Computed values

Crystal & Symmetry & Case & Theory & Remark & Result \\
\hline
SrMg$_{7}$O$_{8}$ & P3m1, No. 156 & - & DFT (PBEsol) & - & frequency of the lowest Γ-point optical mode (negative values denote imaginary frequencies) 103.9 1/cm; ε$_{∞}$ (isotropic average) 3.203; zero-frequency electronic refractive index (directional average) 1.790; birefringence (n$_{e}$ − n$_{o}$) 0.007 \\
Zr$_{6}$Ta$_{3}$IrRh$_{2}$ & Cmmm, No. 65 & - & DFT (r2SCAN) & - & mean density of states in a window of roughly ±0.4 eV centred on E$_{F}$ 0.831 states/eV per atom; maximum zone-centre vibrational frequency of the computational cell 213.2 1/cm; excess enthalpy over a mechanical mixture of P4/mmm Zr$_{2}$TaRh and P4/mmm Zr$_{2}$TaIr -4.834 meV/atom \\
Cd$_{5}$S$_{3}$SeTe & R3m, No. 160 & - & hybrid DFT (HSE06) & - & mean atomic volume 28 Å^3/atom \\
B2 RhIn & - & -3% biaxial strain in the (001) plane & SevenNet-0 (machine-learned potential) & - & frequency of the lowest Γ-point optical mode (negative values denote imaginary frequencies) 148.0 1/cm \\
Hf$_{2}$GaC & R$\bar{3}$m, No. 166 & +0.75% uniaxial strain along [11-20] & DFT (PBEsol) & without LO-TO splitting & highest optical phonon frequency at Γ 607 1/cm \\
CuAu & Pmma, No. 51 & - & PET-OMAD-S (machine-learned potential) & - & frequency of the lowest Γ-point optical mode (negative values denote imaginary frequencies) 49.31 1/cm \\
RbIBr$_{2}$ & R$\bar{3}$m, No. 166 & - & DFT (LDA) & - & mean atomic volume 49 Å^3/atom \\
CaSi2 & P6/mmm & on the lattice of BaSi2 & TM & - & mean density of states in a window of roughly ±0.2 eV centred on E$_{F}$ 0.517 states/eV per atom \\
Cd$_{3}$N & P$\bar{6}$m2, No. 187 & - & DFT (r2SCAN) & without LO-TO splitting & highest optical phonon frequency at Γ 352 1/cm \\
MgCdZn$_{2}$Te$_{4}$ & R3m, No. 160 & - & MACE-MPA-0 (machine-learned potential) & - & shear modulus (VRH average) 15.58 GPa; polycrystalline Young's modulus (Hill) 41.29 GPa; stiffness matrix element C11 62.07 GPa; stiffness matrix element C12 30.49 GPa; stiffness matrix element C13 23.84 GPa; stiffness matrix element C33 73.37 GPa \\
CuNiGe$_{3}$O$_{8}$ & Cm, No. 8 & - & r2SCAN+rVV10 & - & calculated band-gap energy 1.1 eV \\
Ca$_{3}$PBrI$_{2}$ & Pm, No. 6 & - & DFT (PBEsol) & doubtful: it relaxed to a cell whose proportions differ from the given one's by over 8% & ε$_{∞}$ (isotropic average) 4.122; zero-frequency electronic refractive index (directional average) 2.030 \\
LuNi2P2 & P-3m1 & - & SCAN+rVV10 & - & enthalpy of formation -1.0 eV per atom \\
In$_{2}$NP & P3m1, No. 156 & - & BEEF-vdW & without LO-TO splitting & highest optical phonon frequency at Γ 499 1/cm \\
Zn$_{2}$CdO$_{3}$ & Immm, No. 71 & - & DFT (PBEsol) & - & mean density of states in a window of roughly ±0.2 eV centred on E$_{F}$ 0.105 states/eV per atom \\
Ta$_{6}$CN$_{5}$ & R32, No. 155 & - & DFT (r2SCAN) & - & mean density of states in a window of roughly ±0.4 eV centred on E$_{F}$ 0.314 states/eV per atom \\